First-principles data

crystal, system, theory, remark, result
(110) surface of MgF2, "ligand transfer F* + SnCl4 → Cl* + SnFCl3, which hands Cl to a top Mg atom (originally bonded to 5 F), 1.58 nm² surface cell", r2SCAN+rVV10, -, zero-point energy change upon adsorption prior to reaction 0.03 eV
β-Si3N4(0001) functionalized with 6.0 NH2 and 6.0 NH per square nanometer, "reaction Al-N-H* + TaCl5 → Al-N-TaCl4* + HCl (next cycle's ligand exchange; following N-H* + AlMe3 → N-AlMe2* + CH4 and then N-AlMe2* + NH3 → N-AlMe(NH2)* + CH4 and then N-AlMe(NH2)* + NH3 → N-Al(NH2)2* + CH4; the grafted Al is bonded to one N and two NH2 of the surface), 1.50 nm² supercell", r2SCAN+rVV10, includes a rearrangement of the surface; other bonds change too, ZPE(adsorbed pre-reaction complex) − ZPE(separated reactants) 0.11 eV
clean (110) face of In0.5Ga0.5As, "reaction Ga(CH3)3(g) → Ga(CH3)2* + CH3* (dissociative adsorption; Ga(CH3)2 goes to the As atom and CH3 to the Ga atom) at two bonded surface atoms (bare Ga and bare As), 1.46 nm² surface cell", r2SCAN+rVV10, one random arrangement of the alloy, ZPE shift of the initial-state adsorption energy (before reaction) 0.05 eV; zero-point energy correction to the reaction energy from the separated reactants to the product 0.05 eV
(2×1) Si(100) with one chlorine atom chemisorbed on each atom of the surface dimers, "etch step (*Si)2(*SiCl)SiCl + ClF3(g) → (*Si)2SiClF + *SiCl(ClF2) (ClF3 breaking the Si-Si dimer bond), 1.18 nm² surface cell", r2SCAN+rVV10, -, zero-point energy term in the adsorption energy of the pre-reaction complex 0.01 eV; ZPE correction to the reaction energy (separated reactants → product) 0.02 eV
InAs(110) clean surface, "reaction InMe3 → InMe2* + Me* (dissociative adsorption), 1.57 nm² surface cell", r2SCAN+rVV10, -, ZPE shift of the initial-state adsorption energy (before reaction) 0.04 eV; zero-point energy correction to the reaction energy from the separated reactants to the product 0.04 eV
"hydroxylated bixbyite In2O3(111), with 3.4 bridging OH per nm²", "reaction O-H* + InCl3 → O-InCl2* + HCl (first ligand exchange), 1.78 nm² cell", r2SCAN+rVV10, -, "ZPE shift of the initial-state adsorption energy (before reaction) 0.04 eV; zero-point vibrational contribution to the energy of reaction, from isolated reactants to isolated products -0.10 eV"
uncovered monoclinic HfO2 (001), "etch step Cl2(g) → Cl (on 1 Hf and 1 O) + Cl (on 2 Hf), with the surface's Hf-O formed, and Hf-O parted (Cl2 breaking its Cl-Cl bond), 1.06 nm² surface cell", r2SCAN+rVV10, "the surface is metastable, as it has a lower form", "zero-point energy change upon adsorption prior to reaction 0.03 eV; zero-point energy correction to the reaction energy, from separated reactants to product 0.03 eV"
clean AlAs(001)-c(4×4)β, "reaction In(CH3)3(g) → In(CH3)2* + CH3* (dissociative adsorption) at the two atoms of one dimer (bare As and bare As), the dimer is the middle one of its block, 1.28 nm² cell", r2SCAN+rVV10, -, ZPE(adsorbed pre-reaction complex) − ZPE(separated reactants) 0.02 eV
clean AlN(000-1)-(2×2) with Al adatoms, "reaction Zn(C2H5)2(g) → ZnC2H5* + C2H5* (dissociative adsorption; ZnC2H5 goes to the N rest atom and C2H5 to the Al adatom) at an adatom and the nearest rest atom (bare Al and bare N), 1.00 nm² surface cell", r2SCAN+rVV10, -, ZPE shift of the initial-state adsorption energy (before reaction) -0.03 eV; zero-point energy correction to the reaction energy from the separated reactants to the product -0.02 eV
otherwise H-terminated diamond(001)-(2×1) surface, "reaction C2H2(g) → C2H2* (addition to dangling bonds; one C atom bonds to each site) at the two atoms of one dimer (bare C and bare C), 1.01 nm² surface cell", r2SCAN+rVV10, -, ZPE shift of the initial-state adsorption energy (before reaction) 0.02 eV; zero-point energy correction to the reaction energy from the separated reactants to the product 0.18 eV
"hydroxylated α-cristobalite SiO2(101) (single silanols, 4.9 OH/nm²)", "reaction In-O-H* + TiCl4 → In-O-TiCl3* + HCl (next cycle's ligand exchange; following O-H* + InMe3 → O-InMe2* + CH4 and then O-InMe2* + H2O → O-InMe(OH)* + CH4 and then O-InMe(OH)* + H2O → O-In(OH)2* + CH4; the grafted In is bonded to one O and one OH of the surface), 1.63 nm² supercell", r2SCAN+rVV10, the starting surface has a lower form, ZPE(adsorbed pre-reaction complex) − ZPE(separated reactants) 0.05 eV
H-terminated Si0.5Ge0.5(100)-(2×1) with one H per dimer atom, "etch step (*Ge)2(*SiH)Ge• + HBr(g) → (*Ge)2(*SiH)GeBr + H(g) (the dangling bond taking Br from HBr), 1.22 nm² surface cell", r2SCAN+rVV10, one random arrangement of the alloy, zero-point energy term in the adsorption energy of the pre-reaction complex 0 eV; vibrational zero-point energy of the separated products relative to that of the separated reactants -0.14 eV